When Ca2CuGa (space group P21/m, #11) is calculated with PBEsol, the modulus of rigidity (G) is 17 GPa and the elastic modulus (E) is 44 GPa.